ordered Ga₀.₂₅Al₀.₇₅P (P4̄3m), point defect W_Ga, ordered alloy; DFT (r2SCAN); distance from the W atom to its nearest neighbour, P (charge +2) 2.36 Å; displacement of the W atom from the lattice site (charge +2) 0.01 Å; distance from the W atom to its nearest neighbour, P (charge +1) 2.39 Å; displacement of the W atom from the lattice site (charge +1) 0.01 Å; distance from the W atom to its nearest neighbour, P (charge -1) 2.37 Å; displacement of the W atom from the lattice site (charge -1) 0.00 Å
MgO (Fm-3m), B on Mg's site next to Li on Mg's site, charge -1, spin 1/2, about Cs symmetry, nucleus: O with 5 Mg at 1.96 to 2.05 Å, 2.75 Å from the atom with the most spin; hybrid DFT (HSE06); isotropic ¹⁷O hyperfine coupling a -45.6 MHz; axial ¹⁷O hyperfine coupling b (A∥ = a + 2b) -4.72 MHz; quadrupole coupling eQVzz/h of ¹⁷O 1.60 MHz; field-gradient asymmetry η 0.13; net spin on the atom (in its Voronoi cell) 0.043 electrons; net s spin on the atom (in its PAW sphere) 0.005 electrons
interstitial H near the interface of pseudomorphic Ge on Si(001), depth 4.1 Å in Si (interface 1), bonded to 2 Si in charge state +1 and to 1 Si in charge state -1; HISS (remark: one site in one model; its depth differs with its charge; the same calculation in HSE06 missed its lab check); effective correlation energy U (charge 0) -0.28 eV
AlN (wurtzite), Ca content 16.7% and Si content 16.7% of cation sites, Al₃₂Ca₈Si₈N₄₈ SQS (one configuration), (0001) film strained biaxially by +3%, homogeneous +P to -P or reverse switching through the layered hexagonal structure; r²SCAN+rVV10 (remark: this method missed its lab check; real films switch at far lower fields); intrinsic coercive field from the path's steepest slope (forward) 31.0 MV/cm; intrinsic coercive field from the path's steepest slope (backward) 31.2 MV/cm
ZrSiO4 (I41/amd), Co on Si's site; DD-RSH-CAM (remark: this charge state isn't settled); distance from the Co atom to its nearest neighbour, O (charge -2) 1.88 Å; displacement of the Co atom from the lattice site (charge -2) 0.00 Å; distance from the Co atom to its nearest neighbour, O (charge -3) 1.88 Å; displacement of the Co atom from the lattice site (charge -3) 0.01 Å
interstitial H near the interface of Si4O5N2 on Si(001), 0.0 Å into the amorphous Si4O5N2 from interface 1, bonded to 1 Si at charge +1, bonded to 1 Si at charge -1, Fermi level at the VBM of Si, against H2 molecules; hybrid DFT (HSE06) (remark: one site in one model; includes a wider rearrangement of the stack; its rebonding leaves an atom further out short of a bond; not checked against measurements); formation energy (charge 0) 0.27 eV
monoclinic HfO₂ (P2₁/c), nearest-neighbor Mg_Hf–Hᵢ pair, net spin moment: 1 μB for charge -2, 0 μB for charge -3, metastable defect configuration for charge -2; DD-r²SCAN (remark: one charge is never the lowest (negative U); the pair isn't bound at some charges); mass-weighted displacement ΔQ between the charge states (-2/-3) 4.86 amu^½ Å; largest displacement of an atom between the charge states (-2/-3) 0.95 Å
short-circuited TiN(111)/Pca2_1-Hf₀.₅Zr₀.₅O₂(001)/TiN(111) heterostructure with each electrode terminated by its Ti plane, 8 cation planes thick, ordered alloy, rock-salt TiN strained to fit the film, abrupt single-domain model, polarization counted from cubic fluorite, with 1/2 O added for each outermost cation at its top interface, at the top electrode; spin-polarized r²SCAN+rVV10 on geometries relaxed without spin (remark: the same calculation in r2SCAN+rVV10 missed its lab check; electrons in the film probably pin an interface's barrier; includes any change in the interface's bonding); change in the electron barrier on polarization switching (pointing away from the electrode minus toward it) 0.25 eV
low-density amorphous SiO₂, reaction Si-O + HCl → Si-Cl + H-O of one molecule with one Si-O bond, one bond chosen as representative, 1.63 Å long, coordination 4 O at the attacked Si and 2 Si at the leaving O, angle at that O 127°; transition-state theory on r²SCAN+rVV10 (remark: not checked against measurements; the glass is a bond-switching model; may be several orders of magnitude too high; rough, as the saddle's unstable mode wasn't resolved; no tunnelling or back reaction); log10 of the rate constant in s⁻¹ (once the molecule is beside the bond, 25 °C) -24.3; log10 of the rate per bond in s⁻¹ (in equilibrium with the gas at 1 bar, 25 °C) -24.8
gaseous MnH(CO)3, name: tricarbonylhydridomanganese; binary-encounter-Bethe (BEB) theory on G0W0 levels//ωB97X-D3(BJ) (remark: not checked against measurements; a ground state's spin is unsure); total electron-impact ionization cross section at 8 eV 0.0515 Å²; total electron-impact ionization cross section at 10 eV 0.383 Å²; total electron-impact ionization cross section at 12 eV 0.987 Å²; total electron-impact ionization cross section at 15 eV 1.86 Å²; total electron-impact ionization cross section at 20 eV 4.17 Å²; total electron-impact ionization cross section at 30 eV 8.26 Å²
aqueous SiF₃-OSiH₃ + HF reaction (Si–O cleavage, SiO₂ cluster model), 4 additional explicit water molecules, 1 M etchant, associative mechanism; PBE0-D3(BJ)/SMD//B3LYP-D4 (remark: this method missed its lab check; the change with temperature is unreliable); log10 of the Eyring rate per bond in s⁻¹ (80 °C, 1 mol/L of etchant) 7.3
cassiterite (SnO₂), point defect Mn_Sn, charge -1, spin 2, about C2h symmetry, nucleus: Sn with 6 O at 2.00 to 2.08 Å, 3.71 Å from the atom with the most spin, mean of 2 alike; r²SCAN on HSE06 geometries (remark: rough, as it's sensitive to the k-mesh; the isotropic part lacks core polarization); isotropic ¹¹⁹Sn hyperfine coupling a -38.6 MHz; axial ¹¹⁹Sn hyperfine coupling b (A∥ = a + 2b) -1.10 MHz
interstitial H near the interface of amorphous HfO2 on amorphous Al2O3, 2.7 Å into the amorphous HfO2 from interface 1, bonded to 1 O at charge +1, bonded to 2 Hf at charge -1; hybrid DFT (HSE06) (remark: one site in one model; a metastable level; the H stays a proton, with its electrons on the stack's own atoms; this method missed its lab check; includes rebonding); vertical level above valence band of amorphous HfO2 (charge 0 to -1) 5.67 eV; relaxation energy after the vertical transition (charge 0 to -1) 3.44 eV; vertical level above valence band of amorphous HfO2 (charge -1 to 0) -0.01 eV; relaxation energy after the vertical transition (charge -1 to 0) 2.24 eV; mass-weighted displacement ΔQ between the charge states (0/-1) 7.3 amu^½ Å
amorphous InGaZnO4 with 6.9 OH per nm², band of the bend of OH bonded to Ga and In (the lower in wavenumber of 2 such; one mode per cell) at the reacting site before the step O-H* + O-SiMe2(NMe2)* → (O)2SiMe2* + HNMe2 (earlier: SiMe2(NMe2)2 binds at O-H and loses NMe2 as HNMe2), 1.2 nm² cell; DFT (PBEsol) (remark: not checked against measurements; one small patch, and a learned potential made the glass; rough, from few k-points); infrared intensity (per cell, summed over both in-plane directions) 2.6 km/mol
3-atom Pd cluster on the Ti(0001) surface, putative global minimum, unreacted with the surface; r²SCAN+rVV10 (remark: this method missed its lab check; the slab's magnetism may be an artefact; this method wrongly makes the bulk metal magnetic); energy per atom relative to the bulk metal -0.73 eV
fluorinated anatase TiO₂(101) surface bearing 10.3 F per nm², reaction Ti(NMe2)2* + F* + Ga(NMe2)3(g) → Ti(NMe2)3* + GaF(NMe2)2(g) at a top Ti atom (originally bonded to 4 O and 2 F), cell area 1.16 nm²; RPBE//r²SCAN+rVV10 (remark: not checked against measurements; a state may be metastable); reaction energy of the ligand's uptake 0.50 eV
cubic GaP, point defect Sn_P, N↑ − N↓ equivalent to 1 μB at q = 0 and 0 μB at q = -1; HISS (remark: such values missed their lab check); emission width at 0 K (electron capture at charge 0) 0.22 eV; emission width at 0 K (hole capture at charge -1) 0.17 eV
4H-SiC (P6₃mc), nearest-neighbor Mg_Si–Si_C pair, on the quasi-cubic site of C and the quasi-cubic site of Si, net spin 1 μB at charge -1 and 0 μB at charge -2; hybrid DFT (HSE06) (remark: the pair isn't bound at some charges; such energies were too low in their lab check); vertical emission energy if radiative (electron capture at charge -1) 0.44 eV; vertical photoionization energy (electron release from charge -2) 1.09 eV; vertical emission energy if radiative (hole capture at charge -2) 2.05 eV; vertical photoionization energy (hole release from charge -1) 2.70 eV
hydroxylated monoclinic ZrO2(001), with 7.5 bridging OH per nm², surface O atom (bonded to 2 Zr, and to Hf of the adsorbate; 0.7 Å below the adsorbate-free surface's top heavy atom; one of 2 alike) beside the adsorbed product of the step O-H* + Hf(NMe2)4 → O-Hf(NMe2)3* + HNMe2, coverage 0.93 per nm²; r²SCAN ΔSCF on r²SCAN+rVV10 geometries (remark: its lab check passed, but had no case like this; the product may have lower forms); core-level O 1s binding energy (from the vacuum level of the adsorbate-free surface, calibrated to one measured line) 534.64 eV; core-level O 1s binding-energy shift (relative to the substrate's own line) -0.38 eV; initial-state part of the O 1s shift (relative to the substrate's own line) -0.47 eV; final-state (screening) part of the O 1s shift (relative to the substrate's own line) 0.09 eV
SiH₂I₂* dissociation to SiH₂I* + I* over F-precovered (15.4 nm⁻²), Si-terminated C54-TiSi₂(111), A = 1.36 nm²; RPBE//rev-vdW-DF2 (remark: the layer has a lower arrangement that the search missed; the surface itself rearranges; counts from the reactant's rearranged layer; the top may be too high, as its layer is in a higher form than the reactant's; may include a further rebuilding of the surface); energy of the transition state relative to the gas-phase reactant 3.22 eV
amorphous In-Ga-O with In:Ga = 1:2, Ga atom (neighbours O at 1.87, 1.96, 1.97 and 2.00 Å; H at 1.70 Å; nearest metal Ga at 3.04 Å; 1.7 Å from the defect) at an O vacancy holding one H (charge -1; as H on metal; the missing O was bonded to 3 In and 1 Ga; nearest metals Ga at 1.8 Å, In at 2.2 Å, In at 2.4 Å, In at 2.7 Å and Ga at 2.8 Å); HSE06 ΔSCF on r²SCAN geometries (remark: not checked against measurements; a learned potential made the glass; metals trap two of the electrons, and in HSE06 such forms are almost never as stable as charge +1; includes a lasting rearrangement of the glass; without the cell's charged background, about 0.2 eV higher per unit of positive charge); core-level Ga 2p binding-energy shift (relative to its element's mean in the defect-free film) 0.34 eV
diamond-cubic Ge (Fd3̄m), nearest-neighbor Sn_Ge–Hᵢ pair, at the measured lattice, charge 0, spin 1/2, about C3v symmetry, nucleus: Ge with 4 Ge at 2.45 to 2.46 Å, 9.14 Å from the atom with the most spin, mean of 3 alike; DD-PBE0 on HSE06 geometries (remark: this charge is never the stable one; sensitive to the k-mesh); net spin on the atom (in its Voronoi cell) 0.008 electrons
Pca2₁ ZrO₂ with 6.25% Mg on cation sites, compensated by vacancies on 3.12% of O sites, Zr₃₀Mg₂O₆₂ SQS supercell, one configuration, matched to the polar phase's (111) plane at +2% biaxial strain, own lowest-energy orientation; r²SCAN+rVV10 (remark: the best-oriented polar phase is strongly distorted); effective coordination number of Mg 5.1; mean bond length of Mg 2.072 Å; effective coordination number of Zr 6.4; mean bond length of Zr 2.142 Å; effective coordination number of O 3.3; mean bond length of O 2.140 Å
Si(111):Cl with one Cl per top Si, etch step (*Si)3SiCl + F(g) → Si-F-Si, with the radical bridging the two atoms whose bond has parted (F• breaking the Si-Si back bond), cell area 1.15 nm²; rev-vdW-DF2//r²SCAN+rVV10 (remark: not checked against measurements; its electronic state is in doubt); reaction energy (from the separated reactants to the product) -2.62 eV
GaN(101̄0) slab with each top Ga terminated by a single NH₂ and each top N by a single H, C atom (in C6H18HfN3; bonded to 3 H and N; one of 6 alike) of the adsorbed product of the step N-H* + Hf(NMe2)4 → N-Hf(NMe2)3* + HNMe2, adsorption density 1.01 nm⁻²; r²SCAN on r²SCAN+rVV10 geometries (remark: the product may have lower forms); Bader charge of C (ground state) 0.41 e; Bader charge of C (with the core hole, counting its charge) -0.76 e; adsorbate's gain of Bader electrons with the core hole (which overstates the charge transfer) 0.12; range of the initial-state C 1s shifts over the like atoms (highest less lowest) 0.59 eV
layered hexagonal AlN co-doped with 8.33 cat% Ca and 8.33 cat% Zr, held flat, epitaxially strained to the (0001) plane of the wurtzite phase at -1% biaxial strain, single Al₄₀Ca₄Zr₄N₄₈ SQS; DFT (r2SCAN) (remark: not checked against measurements); lattice constant a 3.179 Å; lattice constant c 4.660 Å
(OH + H)/AlN(101̄0) at full coverage (one OH atop each surface Al, one H atop each surface N), band of the C-H stretch of CH3 bonded to N (mixed with the antisymmetric C-H stretch of CH3 bonded to N; the 2nd highest in wavenumber of 3 such; one mode per cell) at the reacting site after the step O-H* + Hf(NMe2)4 → O-Hf(NMe2)3* + HNMe2, simulation cell of 0.9 nm²; rev-vdW-DF2 (remark: not checked against measurements; the product may have lower forms); infrared intensity (per cell, field normal to the surface) 46 km/mol
wurtzite AlN with Be on 12.5% of the cation sites and Zr on 12.5% of the cation sites, stress-free, one quasi-random Al36Be6Zr6N48 cell, lowest unconstrained path found for polarization reversal in 48 formula units; DFT-LDA (remark: not checked against measurements); switching barrier 58.3 meV per formula unit
amorphous Si₃N₄ surface terminated with 4.3 NH₂ and 4.3 NH per nm², etch step (*N)SiF3 + H2O(g) → *NH + SiF3(OH)(g) (H2O breaking the last Si-N back bond; once the site has reacted with 2 HF), Si site with initial Si-F bond lengths of 1.57, 1.58 and 1.59 Å and Si-N of 1.68 Å, cleavage of the 1.68 Å bond, 1.16 nm² surface cell; r²SCAN+rVV10 (remark: its edge-sharing tetrahedra may be unusually reactive; one patch of a glass that a learned potential made; one site of one small amorphous model; the reference surface relaxed to a lower form; the surface is metastable, as it has a lower form); length of the new N-H bond in the product 1.03 Å
wurtzite GaN with Lu on 33.3% of the cation sites, (0001) film at -2% biaxial strain, one quasi-random Ga32Lu16N48 cell, uniform polarization reversal through the layered hexagonal structure; HSE06 on r²SCAN+rVV10 geometries (remark: not checked against measurements); switching barrier 447.0 meV per formula unit
Si₂N₂O (Cmc2₁), (100) surface plane, sinoite structure, axes c < b < a, 17.8 Å slab, relaxed in the 1×1 cell, a cut that shares one atomic plane's atoms between the two sides, with O outermost on both sides; DFT (r2SCAN) (remark: may depend on the slab's thickness; the clean faces are a reconstruction, which may need heat to form; the slab may have begun to change phase, so it may depend on the thickness; may be a surface state); depth of the highest filled level below the vacuum level 7.08 eV
α-quartz GeO2 (P3121), Mg on Ge's site, charge +2, spin 2, about C1 symmetry, nucleus: Mg with 5 O at 2.00 to 2.24 Å, part of the defect, 3.42 Å from the atom with the most spin; r²SCAN on HSE06 geometries (remark: a lower, rearranged state exists; the ground state is unsure; the isotropic part lacks core polarization); isotropic ²⁵Mg hyperfine coupling a 2.20 MHz; axial ²⁵Mg hyperfine coupling b (A∥ = a + 2b) 0.04 MHz